Computed values

Q: What does PBEsol give for Mo3NbTa2 (Cmm2) (remark: without LO-TO splitting)?
A: The ω_max(Γ) is 256 cm⁻¹.